DFT results

formula  symmetry  theory  formation enthalpy [eV atom⁻¹]
Li<sub>4</sub>AlCr<sub>3</sub>O<sub>8</sub>  No. 2  r2SCAN+U  -2.57
Nb2CuZn  P4/mmm  DFT-r2SCAN  -0.02
K3PaV2S6  C2/m  DFT-r2SCAN  -1.60
MgCrBO<sub>4</sub>  No. 62  r2SCAN+U  -2.74
ScPdPtAg  Pmmm  DFT-r2SCAN  -0.79
Ta3WRu  Cmcm  DFT-r2SCAN  -0.30
FrIn<sub>5</sub>S<sub>8</sub>  No. 12  DFT-r2SCAN  -0.89
Fr<sub>2</sub>AgScF<sub>6</sub>  No. 225  DFT-r2SCAN  -3.17
Ca<sub>2</sub>CuIrO<sub>6</sub>  No. 12  r2SCAN+U  -1.88
Tl4Cu3F10  I4/mmm  DFT-r2SCAN  -1.89
Zr<sub>4</sub>NbAl<sub>3</sub>  No. 12  DFT-r2SCAN  -0.37
Zn<sub>9</sub>Mn<sub>3</sub>(PO<sub>4</sub>)<sub>8</sub>  No. 2  r2SCAN+U  -2.28
Ca<sub>2</sub>NbIr<sub>3</sub>  No. 194  DFT-r2SCAN  -0.58
Ba<sub>5</sub>GaSi<sub>2</sub>  No. 140  DFT-r2SCAN  -0.42
Pt<sub>2</sub>Zn<sub>2</sub>Ga  No. 164  DFT-r2SCAN  -0.53
FrCuCl<sub>6</sub>  No. 2  r2SCAN+rVV10  -0.93
Zn<sub>4</sub>GaAl<sub>4</sub>  No. 139  DFT-r2SCAN  0.06
LaNiGe<sub>2</sub>Si  No. 107  DFT-r2SCAN  -0.64
CuFe<sub>2</sub>F<sub>8</sub>·2H<sub>2</sub>O  No. 15  r2SCAN+U  -1.97
Tl<sub>3</sub>RhO<sub>6</sub>  No. 148  DFT-r2SCAN  -0.86
LaAuGa2Al  Imm2  DFT-r2SCAN  -0.75
KNaMg<sub>2</sub>Sb<sub>2</sub>  No. 99  r2SCAN+rVV10  -0.68
CaSc<sub>3</sub>Zn<sub>4</sub>  No. 123  DFT-r2SCAN  -0.33
La8RuRh2Ir  P2/m  DFT-r2SCAN  -0.54